DFT results

Task: estimate the HSE06 result for polar Pca2₁ ZrO2 with cation-site fractions of 3.12% Ga and 3.12% Nb (zero external stress, random alloy modelled by one Zr30GaNbO64 SQS) (remark: not checked against measurements).
Answer: a-axis lattice constant 5.273 Å, b-axis length 5.045 Å and lattice constant c 5.073 Å

Q: What does r2SCAN give for polar orthorhombic HfO2 (space group 29) with cation-site Fe at 18.8% and compensating O vacancies on 4.69% of the O sublattice (zero external stress, random alloy modelled by one Hf26Fe6O61 SQS) (remark: not checked against measurements)?
A: The a-axis lattice constant is 5.207 Å, the b-axis length is 5.014 Å and the lattice constant c is 5.045 Å.

Q: What does RPBE give for Li2IrIn (F-43m)?
A: The cell parameter a is 6.3746 Å.

Task: estimate the r²SCAN+rVV10 result for wurtzite-structure Al0.75Sc0.25N with 8.33% of its cation sites occupied by Ga ((0001)-oriented film at -3% biaxial strain, single Al32Sc12Ga4N48 special quasirandom structure) (remark: not checked against measurements).
Answer: a-axis lattice constant 3.127 Å and lattice constant c 5.167 Å

Q: What does PBEsol give for zinc blende AlN doped with 16.7% Gd on the cation sites (zero external stress, random alloy modelled by one Al40Gd8N48 SQS) (remark: not checked against measurements)?
A: The a-axis lattice constant is 4.525 Å.

Q: What does r2SCAN give for h-GaN (layers fixed flat) with 41.7% Sc on the cation sublattice in fully substituted c-axis columns (fully relaxed Ga28Sc20N48 supercell)?
A: The a-axis lattice constant is 3.490 Å and the lattice constant c is 4.535 Å.

Q: What does HSE06 give for wurtzite-structure GaN with 16.7% of its cation sites occupied by Gd (zero external stress, random alloy modelled by one Ga40Gd8N48 SQS) (remark: not checked against measurements)?
A: The a-axis lattice constant is 3.300 Å and the lattice constant c is 5.272 Å.

Q: What does r2SCAN give for Mg-doped zincblende Al0.67Sc0.33N (12.5% cation substitution) with charge-compensating vacancies on 4.17% of the N sites (zero external stress, random alloy modelled by one Al26Sc16Mg6N46 SQS) (remark: not checked against measurements)?
A: The a-axis lattice constant is 4.602 Å.